Simulation summary

harmonic transition-state theory on r2SCAN+rVV10//rev-vdW-DF2 gives the reaction Si3H8* → SiH3SiH2* + SiH3* on Ru/Si-terminated CsCl-type RuSi(110) precovered with 7.2 Cl per nm² (0.97 nm² cell) (remark: the same calculation in rev-vdW-DF2 missed its lab check on clean surfaces' barriers; the surface itself rearranges; an adsorbate has partly split; the layer rearranges into a higher form than its reference, and a lower one may exist; only an estimate, as no saddle converged) a log10 of the site-normalized backward rate constant in s⁻¹ at unit coverages, 300 °C of 7.2. harmonic transition-state theory on r2SCAN+rVV10//rev-vdW-DF2 gives the dissociation of adsorbed HCOOH into adsorbed CHOH and O on Rh(111) with 1.9 preadsorbed Cp ligands per nm² (1.57 nm² cell) (remark: the same calculation in rev-vdW-DF2 missed its lab check on clean surfaces' barriers; the slab's lower magnetic state isn't used) a log10 of the site-normalized backward rate constant in s⁻¹ at unit coverages, 300 °C of 5.2. harmonic transition-state theory on RPBE//rev-vdW-DF2 gives the dissociation of adsorbed CH<sub>3</sub>CH<sub>2</sub>OH into adsorbed CH<sub>2</sub>CH<sub>2</sub>OH and H on CH<sub>2</sub>CHCH<sub>2</sub>-precovered Ir(111) (2.9 CH<sub>2</sub>CHCH<sub>2</sub> per nm²) (1.03 nm² cell) a log10 of the site-normalized backward rate constant in s⁻¹ at unit coverages, 300 °C of 6.5. harmonic transition-state theory on r2SCAN+rVV10//rev-vdW-DF2 gives the reaction SiH3CH3* → CH3* + SiH3* on Si-terminated NbSi2(10-12) precovered with 6.5 Br per nm² (1.53 nm² cell) (remark: the same calculation in rev-vdW-DF2 missed its lab check on clean surfaces' barriers; the surface itself rearranges; the layer rearranges into a higher form than its reference, and a lower one may exist) a log10 of the site-normalized backward rate constant in s⁻¹ at unit coverages, 300 °C of -0.7 and a log10(s<sub>r</sub>) at 300 °C, with s<sub>r</sub> the reactive sticking coefficient without blocking by the layer of -18.0. harmonic transition-state theory on rev-vdW-DF2 gives Al(CH<sub>3</sub>)<sub>3</sub>F* → Al(CH<sub>3</sub>)<sub>2</sub>F* + CH<sub>3</sub>* on Mo(321) (remark: this method missed its lab check on barriers) a log10 of the site-normalized backward rate constant in s⁻¹ at unit coverages, 300 °C of 1.8. harmonic transition-state theory on optB88-vdW//rev-vdW-DF2 predicts that the elementary step SiH<sub>3</sub>CH<sub>3</sub>* → CH<sub>3</sub>* + SiH<sub>3</sub>* over the Si termination of Mo<sub>3</sub>Si(110) in the presence of preadsorbed iodine (5.9 atoms/nm²) (1.35 nm² cell) (remark: the same calculation in rev-vdW-DF2 missed its lab check on clean surfaces' barriers; an adsorbed state may be short-lived; the layer rearranges into a higher form than its reference, and a lower one may exist) has a log10 of the site-normalized backward rate constant in s⁻¹ at unit coverages, 300 °C of 10.0. harmonic transition-state theory on RPBE//rev-vdW-DF2 predicts that the decomposition of surface-bound CH<sub>3</sub>CH<sub>2</sub>I to surface-bound CH<sub>3</sub>CHI and H on Ru(0001) with 4.9 coadsorbed I atoms per nm² (1.02 nm² cell) has a log10 of the site-normalized backward rate constant in s⁻¹ at unit coverages, 300 °C of 8.3. harmonic transition-state theory on optB88-vdW//rev-vdW-DF2 gives the reaction AlH(CH<sub>3</sub>)<sub>2</sub>Cl(a) + Cu(a) → AlH(CH<sub>3</sub>)Cl(a) + Cu(CH<sub>3</sub>)(a) on Al/Cu-terminated (101) θ-CuAl<sub>2</sub> (remark: the same calculation in rev-vdW-DF2 missed its lab check on barriers; the saddle is only one stage's, and another may be higher; the barrier may be far too high, as the path may not begin at the reactant's lowest pose; DFT didn't follow the whole path) a log10 of the site-normalized backward rate constant in s⁻¹ at unit coverages, 300 °C of 7.2. harmonic transition-state theory on RPBE//rev-vdW-DF2 predicts that Si<sub>3</sub>H<sub>8</sub>* → SiH<sub>3</sub>SiHSiH<sub>3</sub>* + H* on CoSi(100) (Co/Si-terminated) with 2.6 nm⁻² of preadsorbed acetylacetonate (1.56 nm² cell, acac: acetylacetonate) has a log10 of the site-normalized backward rate constant in s⁻¹ at unit coverages, 300 °C of 11.3 and a log10(s<sub>r</sub>) at 300 °C, with s<sub>r</sub> the reactive sticking coefficient without blocking by the layer of -6.0. harmonic transition-state theory on RPBE//rev-vdW-DF2 predicts that the reaction Al(iPr-amd)(CH3)2* → Al(CH3)2* + iPr-amd* on Al/Cu-terminated η2-CuAl(001) (axes b < c < a) (iPr-amd: N,N'-diisopropylacetamidinate) has a log10 of the site-normalized backward rate constant in s⁻¹ at unit coverages, 300 °C of 2.2 and a common logarithm of the reaction probability per molecule striking the surface from the gas at 300 °C of -19.1. harmonic transition-state theory on optB88-vdW//rev-vdW-DF2 predicts that the reaction Pt(CH3)3(Cp)* + O* → Pt(CH2)(CH3)2(Cp)* + OH* on Pt(111) (remark: the same calculation in rev-vdW-DF2 missed its lab check on barriers; an adsorbate's ring lies on the surface, and has nearly left its metal) has a log10 of the site-normalized backward rate constant in s⁻¹ at unit coverages, 300 °C of -9.1. harmonic transition-state theory on optB88-vdW//rev-vdW-DF2 gives the reaction SiI3N(C(CH3)(NCH(CH3)2))(CH(CH3)2)* → SiI2N(C(CH3)(NCH(CH3)2))(CH(CH3)2)* + I* on Ni/Si-terminated NiSi(010) (axes b < a < c) (remark: the same calculation in rev-vdW-DF2 missed its lab check on barriers; the surface itself rearranges) a log10 of the site-normalized backward rate constant in s⁻¹ at unit coverages, 300 °C of -8.9 and a common logarithm of the reaction probability per molecule striking the surface from the gas at 300 °C of -0.8.